DFT results

Crystal  Symmetry  Theory  Result
ErCoSi  Pnma  r²SCAN  stiffness matrix element C11 225 GPa; stiffness matrix element C12 48.1 GPa; stiffness matrix element C13 81.5 GPa; stiffness matrix element C22 220 GPa; stiffness matrix element C23 81.3 GPa; stiffness matrix element C33 128 GPa
Ti4ZnN2  Cmcm  r²SCAN  size of the N NMR quadrupolar coupling CQ 0.244 MHz; frequency of the uppermost N NQR line 0.215 MHz